Simulation summary

[HSE06 hybrid DFT] wurtzite AlN [P63mc], S on N's site, charge 0, spin 1/2, about Cs symmetry, nucleus: Al with 3 N at 1.88 to 1.89 Å and 1 S at 2.31 Å, with the most spin (remark: the isotropic part lacks core polarization): ²⁷Al principal hyperfine constant A_ii (smallest in magnitude) = 196 MHz, aluminum-27 A-tensor principal value ranked second by magnitude = 197 MHz, principal ²⁷Al hyperfine coupling of largest magnitude = 282 MHz
[HSE06 hybrid DFT] α-quartz germania [P3_121, no. 152], F_{O}-Al_{Ge} associate, charge +1, spin 1/2, about C1 symmetry, nucleus: Al with 3 O at 1.68 to 1.82 Å and 1 F at 1.77 Å, part of the defect, 1.82 Å from the atom with the most spin (remark: HSE06, which gave the structure, may spread the hole too far; the isotropic part lacks core polarization): ²⁷Al principal hyperfine constant A_ii (smallest in magnitude) = -27.9 MHz, aluminum-27 A-tensor principal value ranked second by magnitude = -30.7 MHz, principal ²⁷Al hyperfine coupling of largest magnitude = -31.7 MHz
[HSE06 hybrid DFT] α-aluminum oxide [R-3c, no. 167], Mg_{Al}-Ge_{Al} associate, charge -1, spin 1/2, about C3 symmetry, nucleus: Al with 6 O at 1.85 to 2.00 Å, 3.53 Å from the atom with the most spin, mean of 3 alike (remark: this charge is never the stable one; the isotropic part lacks core polarization): ²⁷Al principal hyperfine constant A_ii (smallest in magnitude) = 2.25 MHz, aluminum-27 A-tensor principal value ranked second by magnitude = 2.70 MHz, principal ²⁷Al hyperfine coupling of largest magnitude = 4.57 MHz